First-principles data

Task: estimate the r2SCAN+rVV10 result for a 3-atom Sb cluster on monolayer MoTe2 (lowest flat-lying form).
Answer: smallest Sb-Sb separation within the cluster 2.71 angstrom, shortest distance to a surface Te atom 3.36 angstrom, sum of the Bader charges of the cluster atoms 0.03 e, m_s of the cluster (Hirshfeld, net) 0.8 μ_B and binding energy of the cluster to the surface, relative to the free cluster in the same frozen geometry (positive if bound) 0.73 eV

Q: What does r2SCAN+rVV10 give for a 3-atom Sb cluster on Ru(0001), with a quarter layer of O in hcp hollows (2×2) (lowest heaped or upright form) (remark: the slab's magnetism may be an artefact)?
A: The smallest Sb-Sb separation within the cluster is 2.74 angstrom, the shortest distance to a surface Ru atom is 2.58 angstrom, the sum of the Bader charges of the cluster atoms is 0.57 e, the m_s of the cluster (Hirshfeld, net) is 0.0 μ_B and the binding energy of the cluster to the surface, relative to the free cluster in the same frozen geometry (positive if bound) is 4.94 eV.